According to HSE06 on r2SCAN geometries, an O atom (bonded to 1 Ga and 3 Zn; 2.83 Å from the defect) at an O vacancy with one H 3.9 Å away (charge -1; as H on metal; the missing O was bonded to 1 Ga and 3 Zn; the metals nearest to the vacant site are Zn at 1.5 Å, Zn at 1.6 Å, Zn at 1.8 Å, Zn at 2.0 Å and Zn at 3.3 Å) in amorphous Ga-Zn oxide (Ga:Zn = 1:2) (remark: such values missed their lab check; a learned potential made the glass; metals trap two of the electrons, and in HSE06 such forms are almost never as stable as charge +1) has a ¹⁷O NMR quadrupolar coupling parameter C_Q of -1.78 MHz.
At the r2SCAN-D4/SMD//B3LYP-D4 level, the aqueous cleavage of the Si-N bond of Si(NH2)2(OH)-NHSiH3 (a cluster model of silicon nitride) by HF (2 further explicit waters, etchant at 1 mol/L, an alternative to the lowest path found, associative path) (remark: this method missed its lab check; ωB97M-V's Si-N barriers are far below those from measured etch rates) shows a Gibbs free energy of activation ΔG‡ at 25 °C for the greatest climb from the reactants or any previously reached minimum of 69.6 kJ mol⁻¹.
According to DD-RSH-CAM, interstitial Mg in zinc-blende ZnS (F-43m) (remark: a lower state may be missing; this method missed its lab check) has an E(+2/+1) - E_VBM of 3.81 eV and an E_CBM - E(+2/+1) of 0.28 eV.
At the r2SCAN meta-GGA level, an Al_Zn-Cu_Zn pair in wurtzite zinc oxide (P6₃mc) (charge 0, C1 symmetry, local vibrational mode: the 6th highest of 7, in a phonon gap) (remark: the structure may be metastable in r2SCAN) shows a fraction of the mode's kinetic energy on one O atom 1.75 Å from the defect Al atom of 0.03 and an angle of the mode eigenvector to the crystallographic c axis at the defect's aluminum atom of 88 degrees.